Computed values

a-InGaZnO (In:Ga:Zn = 1:1:2), O atom (neighbours Zn at 2.04 Å (which has 5 O), Zn at 2.06 Å (4 O), In at 2.08 Å (4 O), In at 2.33 Å (6 O); 2.31 Å from the defect) at an O vacancy with one H 4.3 Å away (charge 0; as H on metal; the missing O was bonded to 2 In and 2 Zn; the metals nearest to the vacant site are Zn at 1.9 Å, In at 2.1 Å, Zn at 2.2 Å, Zn at 2.6 Å and Zn at 3.2 Å)
functional: HSE06 on r2SCAN geometries
remark: a learned potential made the glass; it may ionize in a larger cell; this form is never the stable one in HSE06
net s spin on the atom (in its PAW sphere): 0.005 electrons
net p spin on the atom (in its PAW sphere): 0.049 electrons

a-InGaO (In:Ga = 1:1), O atom (neighbours Ga at 1.82 Å (which has 4 O), Ga at 1.87 Å (4 O), In at 2.14 Å (5 O); 2.8 Å from the defect) at an O vacancy (charge +1; the missing O was bonded to 1 In and 2 Ga; nearest metals Ga at 1.6 Å, In at 2.1 Å, Ga at 2.8 Å, In at 3.4 Å and Ga at 3.5 Å)
functional: r²SCAN
remark: a learned potential made the glass
net s spin on the atom (in its PAW sphere): 0.005 electrons
net p spin on the atom (in its PAW sphere): 0.034 electrons

InGaZnO4 (amorphous, quench rate = 270 K/ps), Zn atom (neighbours O at 1.80, 1.92 and 2.01 Å; nearest metal Ga at 3.08 Å; 2.19 Å from the defect) at an O vacancy with one H 3.7 Å away (charge 0; as H on metal; the missing O was bonded to 2 In and 1 Ga; the metals nearest to the vacant site are In at 2.0 Å, Zn at 2.2 Å, Zn at 2.6 Å, Zn at 2.7 Å and Ga at 2.9 Å)
functional: HSE06 on r2SCAN geometries
remark: a learned potential made the glass; it may ionize in a larger cell
net s spin on the atom (in its PAW sphere): 0.000 electrons
net p spin on the atom (in its PAW sphere): 0.004 electrons
net d spin on the atom (in its PAW sphere): 0.006 electrons

a-GaZnO (Ga:Zn = 5:1), Ga atom (neighbours O at 1.81, 1.87, 1.90 and 1.97 Å; H at 1.78 Å; nearest metal Ga at 2.66 Å; 1.78 Å from the defect) at an O vacancy holding one H (charge 0; as H on metal; the missing O was bonded to 3 Ga; nearest metals Ga at 1.6 Å, Ga at 1.7 Å, Ga at 2.3 Å, Ga at 3.3 Å and Ga at 3.4 Å)
functional: LAK on r2SCAN geometries
remark: a learned potential made the glass; this form is never the stable one in HSE06
net s spin on the atom (in its PAW sphere): 0.014 electrons
net p spin on the atom (in its PAW sphere): 0.028 electrons
net d spin on the atom (in its PAW sphere): 0.016 electrons

amorphous In-Zn oxide (In:Zn = 2:1), O atom (neighbours In at 2.21 Å (which has 4 O), Zn at 2.22 Å (5 O), In at 2.33 Å (6 O), In at 2.33 Å (5 O); 2.26 Å from the defect) at an O vacancy with one H 3.1 Å away (charge 0; as H on metal; the missing O was bonded to 3 In and 1 Zn; the metals nearest to the vacant site are In at 1.8 Å, In at 2.2 Å, In at 2.2 Å, In at 3.4 Å and In at 3.5 Å)
functional: LAK on r2SCAN geometries
remark: a learned potential made the glass; the structure isn't a minimum in HSE06; this form is never the stable one in HSE06
net s spin on the atom (in its PAW sphere): 0.006 electrons
net p spin on the atom (in its PAW sphere): 0.071 electrons

a-InGaZnO (In:Ga:Zn = 2:1:2), In atom (neighbours O at 2.11, 2.11, 2.12, 2.21 and 2.24 Å; nearest metal Ga at 2.97 Å; 4.84 Å from the defect) at an O vacancy with one H 3.3 Å away (charge 0; as H on metal; the missing O was bonded to 1 In, 1 Ga and 1 Zn; the metals nearest to the vacant site are In at 1.7 Å, Zn at 2.1 Å, In at 2.2 Å, Ga at 3.4 Å and In at 3.5 Å)
functional: LAK on r2SCAN geometries
remark: a learned potential made the glass; this form is never the stable one in HSE06
net s spin on the atom (in its PAW sphere): 0.002 electrons
net p spin on the atom (in its PAW sphere): 0.001 electrons
net d spin on the atom (in its PAW sphere): 0.001 electrons

a-InGaZnO (In:Ga:Zn = 3:1:1), Ga atom (neighbours O at 1.84, 1.85 and 1.92 Å; nearest metal In at 2.98 Å; 1.63 Å from the defect) with the most spin in its sphere at an O vacancy with one H 2.9 Å away (charge 0; as H on metal; the missing O was bonded to 2 In, 1 Ga and 1 Zn; the metals nearest to the vacant site are Ga at 1.6 Å, In at 2.2 Å, In at 2.3 Å, Zn at 2.4 Å and Ga at 3.2 Å)
functional: LAK on r2SCAN geometries
remark: a learned potential made the glass; the structure isn't a minimum in HSE06; it may ionize in a larger cell; this form is never the stable one in HSE06
net s spin on the atom (in its PAW sphere): 0.134 electrons
net p spin on the atom (in its PAW sphere): 0.117 electrons
net d spin on the atom (in its PAW sphere): -0.001 electrons

a-InGaZnO (In:Ga:Zn = 3:2:1), Ga atom (neighbours O at 1.82, 1.86, 1.88 and 1.93 Å; nearest metal In at 3.10 Å; 3.34 Å from the defect) at an O vacancy holding one H (charge 0; as H on metal; the missing O was bonded to 4 In; nearest metals In at 2.1 Å, In at 2.1 Å, In at 2.1 Å, In at 2.6 Å and In at 2.9 Å)
functional: LAK on r2SCAN geometries
remark: a learned potential made the glass; it may ionize in a larger cell; this form is never the stable one in HSE06
net s spin on the atom (in its PAW sphere): 0.001 electrons
net p spin on the atom (in its PAW sphere): 0.000 electrons
net d spin on the atom (in its PAW sphere): 0.002 electrons

a-InGaZnO (In:Ga:Zn = 5:1:6), In atom (neighbours O at 2.10, 2.15, 2.27, 2.29 and 2.38 Å; H at 2.02 Å; nearest metal In at 3.31 Å; 2.02 Å from the defect) at an O vacancy holding one H (charge 0; as H on metal; the missing O was bonded to 2 In and 2 Zn; nearest metals In at 1.6 Å, In at 2.1 Å, Zn at 2.3 Å, Zn at 3.1 Å and Zn at 3.5 Å)
functional: r²SCAN
remark: a learned potential made the glass; it may ionize in a larger cell; this form is never the stable one in HSE06
net s spin on the atom (in its PAW sphere): 0.001 electrons
net p spin on the atom (in its PAW sphere): 0.003 electrons
net d spin on the atom (in its PAW sphere): 0.002 electrons

a-InGaO (In:Ga = 1:2), In atom (neighbours O at 2.05, 2.09, 2.11 and 2.11 Å; nearest metal Ga at 3.18 Å; 4.82 Å from the defect) at an O vacancy holding one H (charge 0; as H on metal; the missing O was bonded to 1 In and 2 Ga; nearest metals Ga at 1.8 Å, In at 2.2 Å, Ga at 2.3 Å, Ga at 3.3 Å and Ga at 3.7 Å)
functional: HSE06 on r2SCAN geometries
remark: a learned potential made the glass; this form is never the stable one in HSE06
net s spin on the atom (in its PAW sphere): 0.005 electrons
net p spin on the atom (in its PAW sphere): 0.008 electrons
net d spin on the atom (in its PAW sphere): 0.007 electrons

a-InGaZnO (In:Ga:Zn = 1:3:6), Zn atom (neighbours O at 1.90 and 1.91 Å; H at 1.63 Å; nearest metal Ga at 2.69 Å; 1.55 Å from the defect) at an O vacancy holding one H (charge 0; as H on metal; the missing O was bonded to 1 Ga and 3 Zn; nearest metals Zn at 1.6 Å, Ga at 1.8 Å, Zn at 2.2 Å, Zn at 2.7 Å and Zn at 3.5 Å)
functional: LAK on r2SCAN geometries
remark: a learned potential made the glass; this form is never the stable one in HSE06
net s spin on the atom (in its PAW sphere): 0.023 electrons
net p spin on the atom (in its PAW sphere): 0.058 electrons
net d spin on the atom (in its PAW sphere): 0.017 electrons

a-InGaZnO (In:Ga:Zn = 1:4:1), O atom (neighbours Ga at 1.91 Å (which has 5 O), Ga at 1.98 Å (4 O), Ga at 1.99 Å (6 O), Zn at 2.31 Å (5 O); 2.92 Å from the defect) at an O vacancy holding one H (charge 0; as H on metal; the missing O was bonded to 2 Ga; nearest metals Ga at 1.7 Å, Ga at 2.1 Å, Ga at 2.7 Å, Zn at 2.8 Å and Zn at 3.1 Å)
functional: r²SCAN
remark: a learned potential made the glass; it may ionize in a larger cell; this form is never the stable one in HSE06
net s spin on the atom (in its PAW sphere): 0.006 electrons
net p spin on the atom (in its PAW sphere): 0.050 electrons

amorphous In-Ga-Zn oxide (In:Ga:Zn = 1:2:1), In atom (neighbours O at 2.05, 2.18, 2.20, 2.21, 2.21 and 2.49 Å; nearest metal Ga at 3.11 Å; 4.61 Å from the defect) at an O vacancy (charge +1; the missing O was bonded to 3 Ga; nearest metals Ga at 1.8 Å, Ga at 1.9 Å, Ga at 2.2 Å, Zn at 2.8 Å and Ga at 3.5 Å)
functional: LAK on r2SCAN geometries
remark: a learned potential made the glass; this form is never the stable one in HSE06
net s spin on the atom (in its PAW sphere): 0.001 electrons
net p spin on the atom (in its PAW sphere): 0.000 electrons
net d spin on the atom (in its PAW sphere): 0.001 electrons

a-InGaZnO (In:Ga:Zn = 1:1:4), Zn atom (neighbours O at 1.95, 1.97, 2.04 and 2.05 Å; nearest metal Zn at 2.84 Å; 6.15 Å from the defect) at an O vacancy holding one H (charge 0; as H on metal; the missing O was bonded to 1 In and 2 Zn; nearest metals Zn at 1.8 Å, Zn at 1.9 Å, In at 2.5 Å, Zn at 2.8 Å and In at 3.0 Å)
functional: HSE06 on r2SCAN geometries
remark: a learned potential made the glass; this form is never the stable one in HSE06
net s spin on the atom (in its PAW sphere): 0.002 electrons
net p spin on the atom (in its PAW sphere): 0.002 electrons
net d spin on the atom (in its PAW sphere): 0.001 electrons

a-GaZnO (Ga:Zn = 1:2), O atom (neighbours Ga at 1.86 Å (which has 4 O), Ga at 1.98 Å (5 O), Zn at 2.02 Å (3 O); 2.98 Å from the defect) at an O vacancy holding one H (charge 0; as H on metal; the missing O was bonded to 1 Ga and 3 Zn; nearest metals Ga at 2.0 Å, Zn at 2.0 Å, Zn at 2.3 Å, Zn at 2.4 Å and Ga at 3.6 Å)
functional: LAK on r2SCAN geometries
remark: a learned potential made the glass; this form is never the stable one in HSE06
net s spin on the atom (in its PAW sphere): 0.006 electrons
net p spin on the atom (in its PAW sphere): 0.052 electrons

a-GaZnO (Ga:Zn = 2:1), Ga atom (neighbours O at 1.82, 1.86 and 1.87 Å; nearest metal Ga at 2.80 Å; 1.78 Å from the defect) at an O vacancy with one H 3.6 Å away (charge 0; as H on metal; the missing O was bonded to 2 Ga and 1 Zn; the metals nearest to the vacant site are Ga at 1.6 Å, Ga at 1.8 Å, Zn at 2.1 Å, Ga at 3.2 Å and Ga at 3.3 Å)
functional: r²SCAN
remark: a learned potential made the glass; this form is never the stable one in HSE06
net s spin on the atom (in its PAW sphere): 0.043 electrons
net p spin on the atom (in its PAW sphere): 0.069 electrons
net d spin on the atom (in its PAW sphere): 0.017 electrons

a-GaZnO (Ga:Zn = 1:1), Ga atom (neighbours O at 1.83 and 1.89 Å; H at 1.56 Å; nearest metal Zn at 2.54 Å; 1.56 Å from the defect) with the most spin in its sphere at an O vacancy with one H 2.5 Å away (charge 0; as H on metal; the missing O was bonded to 1 Ga and 2 Zn; the metals nearest to the vacant site are Ga at 1.6 Å, Zn at 1.7 Å, Zn at 2.3 Å, Ga at 3.2 Å and Ga at 3.4 Å)
functional: LAK on r2SCAN geometries
remark: a learned potential made the glass; this form is never the stable one in HSE06
net s spin on the atom (in its PAW sphere): 0.039 electrons
net p spin on the atom (in its PAW sphere): 0.114 electrons
net d spin on the atom (in its PAW sphere): 0.013 electrons

a-GaZnO (Ga:Zn = 1:5), O atom (neighbours Ga at 1.85 Å (which has 3 O), Ga at 1.93 Å (5 O), Zn at 2.10 Å (4 O), Zn at 2.20 Å (4 O); 2.34 Å from the defect) at an O vacancy with one H 2.4 Å away (charge 0; as H on metal; the missing O was bonded to 1 Ga and 3 Zn; the metals nearest to the vacant site are Ga at 1.7 Å, Zn at 2.1 Å, Zn at 2.1 Å, Zn at 2.5 Å and Ga at 3.2 Å)
functional: r²SCAN
remark: a learned potential made the glass; this form is never the stable one in HSE06
net s spin on the atom (in its PAW sphere): 0.007 electrons
net p spin on the atom (in its PAW sphere): 0.066 electrons

a-InGaZnO (In:Ga:Zn = 2:3:1), Ga atom (neighbours O at 1.82, 1.87 and 1.89 Å; nearest metal Zn at 2.79 Å; 2.0 Å from the defect) with the most spin in its sphere at an O vacancy (charge +1; the missing O was bonded to 1 In and 2 Ga; nearest metals In at 1.4 Å, Ga at 2.0 Å, Ga at 2.4 Å, In at 3.3 Å and Zn at 3.5 Å)
functional: LAK on r2SCAN geometries
remark: a learned potential made the glass; this form is never the stable one in HSE06
net s spin on the atom (in its PAW sphere): 0.072 electrons
net p spin on the atom (in its PAW sphere): 0.091 electrons
net d spin on the atom (in its PAW sphere): 0.008 electrons

a-InGaO (In:Ga = 3:1), H atom (neighbours In at 1.86 Å (which has 4 O), In at 2.14 Å (5 O); nearest O at 2.56 and 2.70 Å) at an O vacancy with one H 2.6 Å away (charge 0; as H on metal; the missing O was bonded to 2 In and 1 Ga; the metals nearest to the vacant site are Ga at 1.9 Å, In at 2.3 Å, In at 2.3 Å, Ga at 3.0 Å and In at 3.4 Å)
functional: LAK on r2SCAN geometries
remark: a learned potential made the glass; this form is never the stable one in HSE06
net s spin on the atom (in its PAW sphere): 0.022 electrons

a-InZnO (In:Zn = 5:1), In atom (neighbours O at 2.06, 2.14, 2.18 and 2.24 Å; nearest metal In at 3.29 Å; 1.95 Å from the defect) with the most spin in its sphere at an O vacancy with one H 2.5 Å away (charge 0; as H on metal; the missing O was bonded to 3 In and 1 Zn; the metals nearest to the vacant site are In at 2.0 Å, In at 2.4 Å, In at 2.5 Å, In at 2.5 Å and Zn at 3.7 Å)
functional: LAK on r2SCAN geometries
remark: a learned potential made the glass; it may ionize in a larger cell; this form is never the stable one in HSE06
net s spin on the atom (in its PAW sphere): 0.119 electrons
net p spin on the atom (in its PAW sphere): 0.092 electrons
net d spin on the atom (in its PAW sphere): 0.000 electrons

Ga2O3 in the amorphous state, H atom (neighbours Ga at 1.52 Å (which has 4 O); nearest O at 2.35 and 2.52 Å) at an O vacancy with one H 2.5 Å away (charge 0; as H on metal; the missing O was bonded to 3 Ga; the metals nearest to the vacant site are Ga at 1.8 Å, Ga at 1.8 Å, Ga at 2.5 Å, Ga at 3.1 Å and Ga at 3.4 Å)
functional: LAK on r2SCAN geometries
remark: a learned potential made the glass; this form is never the stable one in HSE06
net s spin on the atom (in its PAW sphere): 0.008 electrons

a-InGaZnO (In:Ga:Zn = 2:1:3), O atom (neighbours Zn at 2.00 Å (which has 4 O), In at 2.07 Å (4 O), In at 2.28 Å (6 O), In at 2.37 Å (5 O); 3.18 Å from the defect) at an O vacancy with one H 2.9 Å away (charge 0; as H on metal; the missing O was bonded to 3 In; the metals nearest to the vacant site are In at 2.1 Å, In at 2.5 Å, In at 2.6 Å, Ga at 2.7 Å and Ga at 3.1 Å)
functional: HSE06 on r2SCAN geometries
remark: a learned potential made the glass; the structure isn't a minimum in HSE06; it may ionize in a larger cell; this form is never the stable one in HSE06
net s spin on the atom (in its PAW sphere): 0.009 electrons
net p spin on the atom (in its PAW sphere): 0.044 electrons

a-InGaO (In:Ga = 2:1), In atom (neighbours O at 2.07, 2.11 and 2.14 Å; nearest metal Ga at 3.01 Å; 2.21 Å from the defect) with the most spin in its sphere at an O vacancy holding one H (charge 0; as H on metal; the missing O was bonded to 2 In and 2 Ga; nearest metals Ga at 1.9 Å, Ga at 2.1 Å, In at 2.2 Å, In at 2.6 Å and Ga at 3.4 Å)
functional: LAK on r2SCAN geometries
remark: a learned potential made the glass; the structure isn't a minimum in HSE06; it may ionize in a larger cell; this form is never the stable one in HSE06
net s spin on the atom (in its PAW sphere): 0.157 electrons
net p spin on the atom (in its PAW sphere): 0.082 electrons
net d spin on the atom (in its PAW sphere): 0.005 electrons

a-InGaZnO (In:Ga:Zn = 2:1:1), O atom (neighbours Ga at 1.91 Å (which has 4 O), Zn at 1.99 Å (4 O), Zn at 2.06 Å (4 O), In at 2.27 Å (5 O); 2.94 Å from the defect) at an O vacancy with one H 2.0 Å away (charge 0; as H on metal; the missing O was bonded to 2 In and 2 Zn; the metals nearest to the vacant site are In at 2.1 Å, In at 2.2 Å, Zn at 2.2 Å, Zn at 2.4 Å and Zn at 3.4 Å)
functional: HSE06 on r2SCAN geometries
remark: a learned potential made the glass; it may ionize in a larger cell; this form is never the stable one in HSE06
net s spin on the atom (in its PAW sphere): 0.009 electrons
net p spin on the atom (in its PAW sphere): 0.043 electrons

a-InGaO (In:Ga = 1:5), O atom (neighbours Ga at 1.85 Å (which has 4 O), Ga at 1.88 Å (3 O), Ga at 1.90 Å (5 O); 2.54 Å from the defect) at an O vacancy holding one H (charge 0; as H on metal; the missing O was bonded to 4 Ga; nearest metals Ga at 1.9 Å, Ga at 2.1 Å, Ga at 2.5 Å, Ga at 2.5 Å and Ga at 2.6 Å)
functional: LAK on r2SCAN geometries
remark: a learned potential made the glass; it may ionize in a larger cell; this form is never the stable one in HSE06
net s spin on the atom (in its PAW sphere): 0.009 electrons
net p spin on the atom (in its PAW sphere): 0.038 electrons

a-InGaZnO (In:Ga:Zn = 4:2:3), In atom (neighbours O at 2.08, 2.08, 2.10, 2.18 and 2.26 Å; nearest metal Ga at 3.13 Å; 5.1 Å from the defect) at an O vacancy holding one H (charge 0; as H on metal; the missing O was bonded to 3 In and 1 Zn; nearest metals In at 1.9 Å, In at 2.4 Å, Zn at 2.5 Å, In at 2.6 Å and Zn at 3.6 Å)
functional: LAK on r2SCAN geometries
remark: a learned potential made the glass; it may ionize in a larger cell; this form is never the stable one in HSE06
net s spin on the atom (in its PAW sphere): 0.004 electrons
net p spin on the atom (in its PAW sphere): 0.002 electrons
net d spin on the atom (in its PAW sphere): 0.000 electrons